Computed values

With LAK ΔSCF on r2SCAN geometries, we obtain for an O atom (neighbours Ga at 1.81 Å (which has 4 O), Zn at 1.90 Å (4 O), In at 2.08 Å (4 O); 2.91 Å from the defect) at interstitial H (charge -1; as H on metal; nearest metals In at 1.8 Å, Ga at 2.7 Å, Zn at 2.9 Å, Ga at 2.9 Å and In at 2.9 Å) in InGaZnO4 (amorphous, quench rate = 3 K/ps) (remark: not checked against measurements; a learned potential made the glass; usually not the lowest form at this charge; includes a lasting rearrangement of the glass; without the cell's charged background, about 0.2 eV higher per unit of positive charge) an O 1s core-level binding energy shift relative to the O average in the defect-free film of 0.14 eV. Calculations on B on Si's site next to P on Si's site in alpha-quartz SiO2 (space group P3221) (charge 0, atom: O with 1 P at 1.46 Å, 1.5 Å from the defect) with HSE06 ΔSCF on r2SCAN geometries (remark: such values missed their lab check) yield an EB(O 1s) − EB(O 1s, perfect crystal) of -1.34 eV.